Simulation summary

At the PBEsol level, NbVO₅ [#31] (remark: doubtful: it includes the strain energy of another functional's geometry) shows an energy of mixing from V2O5 and Nb2O5 in the Pmmn structure of 19.94 meV/atom.